{"formula": "Ge6S2SeTe3", "sg": "P1", "case": "substitutional P on the S site (site 1 of 2), 1 in every 4 substituted", "xc": "PBE", "remark": "doubtful: it includes the strain energy of another functional's geometry", "substitution energy [eV]": 0.81}
{"formula": "indium gallium nitride InGa2N3", "sg": "P3m1", "case": "substitutional Sn on the In site (site 1 of 2), 1 in every 6 substituted", "xc": "PBEsol+D3", "remark": "doubtful: it includes the strain energy of another functional's geometry", "substitution energy [eV]": 0.21}
{"formula": "BeTeO4", "sg": "I-4", "case": "Au substituting for Be, 1 in 5", "xc": "PBEsol", "substitution energy [eV]": 6.89}
{"formula": "AlAsIn2Sb2", "sg": "P3m1", "case": "substitutional Pb on the In site (next to 1 As and 3 Sb), (0001) biaxial strain ε∥ = +2% (ordered-cell indexing), 1 of 8 sublattice sites", "xc": "LDA", "remark": "doubtful: it includes the strain energy of another functional's geometry", "substitution energy [eV]": 0.88}
{"formula": "ruthenium telluride RuTe2", "sg": "Pa-3", "case": "substitutional Sb on the Ru site, 1 in every 8 substituted", "xc": "PBEsol", "substitution energy [eV]": 2.57}
{"formula": "Ga3AlAs4", "sg": "I222", "case": "Zn substituting for Al, under +0.5% of biaxial strain in the (100) plane, 1 in 4", "xc": "AM05", "remark": "doubtful: it includes the strain energy of another functional's geometry", "substitution energy [eV]": 0.87}
{"formula": "GeN8Si5", "sg": "I-4", "case": "substitutional Bi on the Si site (site 1 of 2), 1 in every 10 substituted", "xc": "MACE-MPA-0 (machine-learned potential)", "substitution energy [eV]": 5.27}
{"formula": "TaMoS2Se2", "sg": "P-6m2", "case": "In substituting for Mo, 1 in 4", "xc": "PBE+D3(BJ)", "substitution energy [eV]": 4.13}
{"formula": "AsB2Sb", "sg": "P-4m2", "case": "substitutional Sn on the Sb site, 1 in every 8 substituted", "xc": "PBE", "remark": "doubtful", "substitution energy [eV]": 0.60}
{"formula": "Ti2Nb2CN3", "sg": "I4/mmm", "case": "O substituting for N (next to 2 Nb and 4 Ti), 1 in 12", "xc": "LDA", "substitution energy [eV]": -1.60}
{"formula": "B2 AlRu", "sg": "Pm-3m", "case": "substitutional As on the Al site, 1 in every 16 substituted", "xc": "PBEsol", "substitution energy [eV]": 0.37}
{"formula": "molybdenum vanadium sulfide Mo3VS8", "sg": "Imm2", "case": "substitutional Nb on the Mo site (site 2 of 2), 1 in every 6 substituted", "xc": "SevenNet-0 (machine-learned potential)", "remark": "doubtful: it includes the strain energy of another functional's geometry", "substitution energy [eV]": -0.24}
{"formula": "Al2As3Ga2Sb", "sg": "C2", "case": "substitutional P on the As site (site 1 of 2), 1 in every 12 substituted", "xc": "PBE+D3(BJ)", "remark": "doubtful: it includes the strain energy of another functional's geometry", "substitution energy [eV]": -0.22}
{"formula": "O3SiZn", "sg": "Imm2", "case": "substitutional P on the O site (site 3 of 4), 1 in every 30 substituted", "xc": "r2SCAN", "substitution energy [eV]": 6.25}
{"formula": "GaAlPSb", "sg": "R3m", "case": "O substituting for P, 1 in 7", "xc": "PBEsol", "substitution energy [eV]": -1.01}
{"formula": "Sn3Si3N8", "sg": "P-6", "case": "S substituting for N (next to 3 Si), 1 in 16", "xc": "PBEsol", "substitution energy [eV]": 3.04}
{"formula": "NbZrO4", "sg": "P-4m2", "case": "Si substituting for Nb, under -2.4% of biaxial strain in the (001) plane, 1 in 4", "xc": "PBEsol", "remark": "doubtful", "substitution energy [eV]": -1.02}
{"formula": "tantalum niobium germanide Ta2NbGe6", "sg": "C222", "case": "substitutional W on the Ta site, 1 in every 8 substituted", "xc": "LDA", "remark": "doubtful: it includes the strain energy of another functional's geometry", "substitution energy [eV]": 1.05}
{"formula": "CSi7", "sg": "P-43m", "case": "substitutional N on the Si site (next to 1 C), 1 in every 28 substituted", "xc": "RPBE", "remark": "doubtful: it includes the strain energy of another functional's geometry", "substitution energy [eV]": -0.85}
{"formula": "GeS3SeSn", "sg": "C2/m", "case": "substitutional As on the S site (next to 1 Ge and 2 Sn), 1 in every 12 substituted", "xc": "LDA", "substitution energy [eV]": 1.58}
{"formula": "potassium gold antimonide K3Au3Sb2", "sg": "R-3m", "case": "substitutional Mg on the Au site, 1 in every 12 substituted", "xc": "LDA", "remark": "doubtful: it includes the strain energy of another functional's geometry", "substitution energy [eV]": -0.26}
{"formula": "chalcopyrite CuGaSe2", "sg": "I-42d", "case": "Hg substituting for Cu, 1 in 8", "xc": "MACE-MPA-0 (machine-learned potential)", "substitution energy [eV]": 0.71}
{"formula": "Se4TaTe4W3", "sg": "P3m1", "case": "substitutional Sb on the Te site (site 2 of 4), 1 in every 12 substituted", "xc": "LDA", "remark": "doubtful: it includes the strain energy of another functional's geometry", "substitution energy [eV]": 1.19}
{"formula": "yavapaiite-type BaGeP2O8", "sg": "C2/m", "case": "F substituting for O (4-fold site), 1 in 24", "xc": "PBE+D3", "remark": "doubtful: it includes the strain energy of another functional's geometry", "substitution energy [eV]": 1.83}